DFT results

Ge₃La₂Ni₄Pt (space group P-4m2)
functional: r2SCAN
nearest neighbours (Ni–Ge): 2.38 Å
nearest neighbours (Ni–Pt): 2.49 Å
nearest neighbours (La–Ni): 3.15 Å

Cl₆GaV₂ (space group C2/m)
functional: r2SCAN+U+rVV10
nearest neighbours (V–Cl): 2.43 Å
nearest neighbours (Ga–Cl): 2.62 Å

Al₂Au₃Pd₃ (space group P-62m)
functional: r2SCAN
nearest neighbours (Pd–Al): 2.60 Å
nearest neighbours (Au–Al): 2.70 Å

chlorine trifluoride (ClF₃) (space group Pnma)
functional: r2SCAN+rVV10
nearest neighbours (Cl–F): 1.61 Å

IrNi₃Sb₄Sr₂ (space group P-4m2)
functional: r2SCAN
nearest neighbours (Ni–Sb): 2.56 Å
nearest neighbours (Ir–Sb): 2.63 Å
nearest neighbours (Sr–Ni): 3.39 Å

As₂CaTi (space group R-3m)
functional: r2SCAN
nearest neighbours (Ti–As): 2.63 Å
nearest neighbours (Ca–As): 2.93 Å

KSO2Cl (space group P21)
functional: r2SCAN
nearest neighbours (S–O): 1.46 Å
nearest neighbours (S–Cl): 2.52 Å
nearest neighbours (K–O): 2.77 Å

C8H5F2N3S (space group P21/c)
functional: r2SCAN+rVV10
nearest neighbours (H–N): 1.01 Å
nearest neighbours (C–H): 1.08 Å
nearest neighbours (C–N): 1.31 Å
nearest neighbours (C–F): 1.35 Å
nearest neighbours (C–C): 1.38 Å
nearest neighbours (C–S): 1.74 Å